First-principles data

compound; case; method; remark; result
additional nickel atom in the amorphous InGaZnO4 matrix; charge +3, mean over cells; r2SCAN; a learned potential made the glass; "q_Bader(Ni) at the starting point of migration 1.41 e; initial-state total magnetic moment for migration 1 Bohr magnetons; distance between Ni and the closest neighboring atom in the initial configuration for migration 1.83 angstrom; lattice strain energy of the amorphous network before the migration jump 5.13 eV"
one excess Ni atom in hydrogenated a-SiCN at 39 at.% H; charge +1, mean over cells' lowest sites; r2SCAN; the glass is a bond-switching model; q_Bader(Ni) 0.37 e